DFT results

HSE06-D3(BJ)//r²SCAN+rVV10 predicts that the reaction BuPO3H2 → O2P(OH)Bu* + H* (by O-H scission, opening one of the surface's Si-Si bonds; BuPO3H2 = butylphosphonic acid) on Si(100)-(2×1) with two H per dimer, one on each dimer atom (surface cell area 1.18 nm²) (remark: r2SCAN+rVV10 missed its lab check on barriers; a lower path may exist) has an activation energy Ea referenced to the adsorbed state of 1.06 eV and a saddle-point energy relative to the isolated reactants of 0.26 eV.
ωB97M-V//r²SCAN+rVV10 gives the reaction O-[C4H12NSi]* + Hf(OiPr)4 → O-Hf(OiPr)3* + [C4H12NSi]OiPr (Hf(OiPr)4 = tetraisopropoxohafnium) at a full inhibitor layer of bis(dimethylamino)dimethylsilane (bound by SiMe2(NMe2)2 + H* → SiC4H12N* + C2H7N; 2.1 per nm²), less one molecule per cell, on amorphous SiO2 surface with an OH density of 4.1 nm⁻² (surface cell area 1.45 nm²) (remark: not checked against measurements; an unconfirmed saddle; crowded by its periodic images; one patch of a glass that a learned potential made; the reference layer relaxed to a lower form; the slab has a lower form) an activation energy Ea referenced to the adsorbed state of 1.47 eV.
rev-vdW-DF2//r²SCAN+rVV10 gives the reaction O-H* + Ru(EtCp)2 → O-Ru(EtCp)* + EtCpH (Ru(EtCp)2 = bis(ethylcyclopentadienyl)ruthenium) at a full inhibitor layer of acetylacetone (enol) (bound by Hacac + OH* → C5H7O2* + H2O; 3.3 per nm²), less one molecule per cell, on amorphous HfO2 with 6.7 OH per nm² (1.19 nm² cell) (remark: not checked against measurements; a higher saddle may lie on the way; crowded by its periodic images; from a constrained structure, not a true saddle; one patch of a glass that a learned potential made) an activation energy Ea referenced to the adsorbed state of 3.19 eV.
ωB97M-V//r²SCAN+rVV10 gives the etch step *TiF + *O + HF(g) + HF(g) → *TiF-F + *O-H + HF(g) (HF splitting its H-F bond over TiF and O, with a second HF as the proton's relay) on rutile TiO2(110) after surface fluorination to a terminal F coverage of 5.2/nm² and a bridging F coverage of 5.2/nm² (1.15 nm² supercell) (remark: not checked against measurements; sensitive to the slab's thickness; the surface is metastable, as it has a lower form) an activation energy Ea, referenced to the adsorbed state of 1.49 eV, a ΔETS (relative to the separated reactants) of 0.85 eV and an ETS − E_products(ads) of 0.46 eV.
RPBE//r²SCAN+rVV10 gives the reaction BuSH → C4H8* + HS* + H* (in which further bonds part too; BuSH = butanethiol) on clean CoSi2(111) terminated by a Si-Co-Si trilayer (surface cell area 1.10 nm²) (remark: r2SCAN+rVV10 missed its lab check on barriers; a structure isn't fully relaxed) an activation energy Ea referenced to the adsorbed state of 1.17 eV and a saddle-point energy relative to the isolated reactants of 1.01 eV.
optB88-vdW//r²SCAN+rVV10 gives the reaction Ru(tmm)(CO)3 → Ru(tmm)(CO)2* + CO* (Ru(tmm)(CO)3 = tricarbonyl(trimethylenemethane)ruthenium) on clean (111) facet of Pt (surface cell area 1.07 nm²) (remark: r2SCAN+rVV10 missed its lab check on barriers; its electronic state is in doubt; the adsorbed molecule has a nearly broken bond) an activation energy Ea referenced to the adsorbed state of 0.32 eV.
HSE06-D3(BJ)//r²SCAN+rVV10 gives the reaction SiH3(g) + Cl* → SiH3Cl(g) (abstraction by a radical) at a surface Ge atom next to Ge on Cl-passivated Si(001)-(2×1) (2.36 nm² supercell) (remark: r2SCAN+rVV10 missed its lab check on barriers; a barrierless path may exist) an Ea (relative to the adsorbed state) of 0.00 eV, an energy of the transition state above the separated reactants of -0.19 eV, a barrier for the back reaction of the adsorbed products of 1.16 eV and an overall activation energy, largest rise from any state to a later one, with desorption included of 0.33 eV.
rev-vdW-DF2//r²SCAN+rVV10 gives the etch step (*N)2(*NH)Si(CH3) + HF(g) → (*N)2SiF(CH3)···*NH2 (HF adding across the Si-N back bond (to *NH)) on β-Si3N4(0001) with 6.0 NH2 and 6.0 NH per nm² (1.50 nm² cell) (remark: r2SCAN+rVV10 missed its lab check on barriers; a higher saddle may lie on the way) a forward barrier from the adsorbed state of 1.38 eV, a ΔETS vs. isolated reactants of 0.65 eV and a backward barrier of 0.15 eV.
rev-vdW-DF2//r²SCAN+rVV10 predicts that the reaction EtOH → OEt* + H* (by O-H scission; EtOH = ethanol) on clean (001) surface of C54-TiSi2 (surface cell area 1.57 nm²) (remark: r2SCAN+rVV10 missed its lab check on barriers; the slab has a lower form) has an activation energy Ea referenced to the adsorbed state of 0.48 eV and a saddle-point energy relative to the isolated reactants of -0.67 eV.
rev-vdW-DF2//r²SCAN+rVV10 predicts that the reaction MoOCl4 → MoOCl3* + Cl* at a full inhibitor layer of butylphosphonic acid (bound by BuPO3H2 → PC4H10O3* + ½ H2; 5.6 per nm²) on bare TiN(100) slab (surface cell area 1.78 nm²) (remark: not checked against measurements; a surface atom is drawn up, over an unknown barrier; from a constrained structure, not a true saddle; its electronic state is in doubt; the adsorbed precursor is ionized, so this holds only at about one per cell) has an activation energy Ea referenced to the adsorbed state of 6.36 eV.
r²SCAN on r²SCAN+rVV10 geometries predicts that the reaction Si-N + NH3 → Si-NH2 + H-N of one molecule with one Si-N bond in amorphous Hf2Si2O5N2 network (one bond picked for low TS energy, r = 1.78 Å, attacked Si coordination: 2 O + 2 N, leaving N coordination: 1 Si + 3 Hf (98°, 112°, 136° to the bond)) (remark: barely checked against measurements; a learned potential made the glass; other bonds change too; probably about 0.2 eV too low, to judge by coupled cluster on molecules; the search is unsure in glasses with a metal; the highest of 2 saddles; includes the molecule's move from another atom, where it may react more easily; a higher saddle may lie on the way) has an activation energy relative to the molecule's lowest-energy state next to the bond of 0.39 eV.
HSE06-D3(BJ)//r²SCAN+rVV10 gives the ligand transfer O* + COF2 → O-COF* + F*, which hands F to a top Zn atom (originally bonded to 3 O) on pristine wurtzite ZnO(10-10) (1.34 nm² supercell) (remark: not checked against measurements) an activation energy Ea, referenced to the adsorbed state of 0.25 eV, a ΔETS (relative to the separated reactants) of -1.16 eV and a barrier height for the reverse reaction of 1.09 eV.
r²SCAN+rVV10 gives the etch step *ReF + *F → ReF2(g) (the Re is an adatom, and takes F from the terrace) on Re(0001) with 1.0×10¹⁴ cm⁻² F adsorbed on the terrace (1.05 nm² supercell) (remark: not checked against measurements; a higher saddle may lie on the way) an activation energy Ea of 0.72 eV and an ETS − E_products(ads) of 0.74 eV.
RPBE//r²SCAN+rVV10 predicts that the reaction CH3(g) + H* → CH4(g) (abstraction by a radical) at a surface Ga atom on H-passivated GaN(0001) (θ(H) = 3/4, in-plane cell area 1.05 nm²) (remark: r2SCAN+rVV10 missed its lab check on barriers) has an Ea (relative to the adsorbed state) of 0.72 eV, an energy of the transition state above the separated reactants of 0.36 eV and a barrier for the back reaction of the adsorbed products of 1.50 eV.
r²SCAN+rVV10 gives the reaction BuSH → SH* + C4H9* (BuSH = butanethiol) on clean (110) facet of Ta (surface cell area 1.23 nm²) (remark: this method missed its lab check on barriers; a lower path may exist) an activation energy Ea referenced to the adsorbed state of 0.45 eV and a saddle-point energy relative to the isolated reactants of -1.63 eV.
RPBE//r²SCAN+rVV10 predicts that the reaction Al (adatom) + Si (top layer) → Al (top layer) + Si (adatom) (an adatom's exchange into the top layer) on clean strained Si(001)-(2×1), ε∥ = +3.0% (2.51 nm² supercell) (remark: not checked against measurements; a bare dimer is flat rather than buckled in some state; its electronic state is in doubt; on this stretched face a flat dimer may be lower) has a reaction barrier of 0.91 eV and a reverse activation barrier Ea(rev) of 0.49 eV.
HSE06-D3(BJ)//r²SCAN+rVV10 gives the reaction BH3(g) → BH2* + H* (dissociative adsorption) at the two atoms of one dimer (bare Ge and bare Ge) on clean strained Ge(001)-(2×1), ε∥ = −1.5% (2.48 nm² supercell) (remark: r2SCAN+rVV10 missed its lab check on barriers) an Ea (relative to the adsorbed state) of 0.14 eV and an energy of the transition state above the separated reactants of -1.29 eV.
rev-vdW-DF2 on r²SCAN+rVV10 geometries gives the reaction Si-O + H2O → Si-OH + H-O of one molecule with one Si-O bond in H-free amorphous silicon oxycarbide with 9 at.% C (Si42C10O64 model) (avg. over 3 typical bond sites) (remark: barely checked against measurements; the glass is a bond-switching model; probably about 0.2 eV too low, to judge by coupled cluster on molecules; at some sites the attacked bond doesn't fully break; at some sites it includes the molecule's move from another atom, where it may react more easily) an activation energy relative to the molecule's lowest-energy state next to the bond of 1.47 eV.
rev-vdW-DF2//r²SCAN+rVV10 predicts that the reaction H* + H* → H2(g) (recombinative desorption) at neighbouring atoms of two dimers in one row (Si-H and Si-H) on Si(001)-(2×1):H with one C atom at the nearest non-bonded equivalent top-layer site to the reaction site (2.36 nm² supercell) (remark: r2SCAN+rVV10 missed its lab check on barriers) has a reaction barrier of 2.09 eV, a barrier for the back reaction of the adsorbed products of -0.05 eV and an overall activation energy, largest rise from any state to a later one, with desorption included of 2.22 eV.
RPBE//r²SCAN+rVV10 predicts that the reaction BuCN → C5H8N* + H* (by C-H scission; BuCN = pentanenitrile) on clean (111) facet of Cu (surface cell area 0.88 nm²) (remark: r2SCAN+rVV10 missed its lab check on barriers) has an activation energy Ea referenced to the adsorbed state of 1.55 eV and a saddle-point energy relative to the isolated reactants of 1.79 eV.
rev-vdW-DF2//r²SCAN+rVV10 gives the reaction MoCl5 → MoCl4* + Cl* on hydroxylated monoclinic ZrO2(-111) facet bearing 4.5 bridging OH groups per square nanometer (surface cell area 1.33 nm²) (remark: r2SCAN+rVV10 missed its lab check on barriers; an unconfirmed saddle; includes a rearrangement of the surface; other bonds change too; the saddle may be that of another motion) an activation energy Ea referenced to the adsorbed state of 0.32 eV.
r²SCAN+rVV10 predicts that the reaction tBuCOOH → C5H9O* + O* + H* (in which further bonds part too; tBuCOOH = pivalic acid) on clean (110) facet of Mo (surface cell area 1.12 nm²) (remark: this method missed its lab check on barriers) has an activation energy Ea referenced to the adsorbed state of 0.51 eV and a saddle-point energy relative to the isolated reactants of -1.66 eV.
rev-vdW-DF2 on r²SCAN+rVV10 geometries gives the reaction Si-N + H2O → Si-OH + H-N of one molecule with one Si-N bond in amorphous SiN:H network in which H makes up 20% of the atoms (Si44N62H26 cell) (at one 1.79 Å bond picked for a low transition state and for a low product, with the attacked Si bonded to 1 H and 3 N, and the leaving N to 1 H and 2 Si at angles of 109° and 136° to the bond) (remark: barely checked against measurements; the glass is a bond-switching model; probably about 0.2 eV too low, to judge by coupled cluster on molecules) an activation energy relative to the molecule's lowest-energy state next to the bond of 0.71 eV.
r²SCAN+rVV10 predicts that the reaction Si-O + H2S → Si-SH + H-O of one molecule with one Si-O bond in Si27C18O45H54 model of organosilicate glass (SiCOH) with a methyl-to-silicon ratio of 2:3 (one site selected for low final-state energy, d(Si–O) = 1.64 Å, ∠Si–O–Si = 134°, attacked Si with 3 O and 1 C neighbors, leaving O with 2 Si) (remark: barely checked against measurements; the glass is a bond-switching model; probably about 0.2 eV too low, to judge by coupled cluster on molecules) has an activation energy relative to the molecule's lowest-energy state next to the bond of 2.02 eV.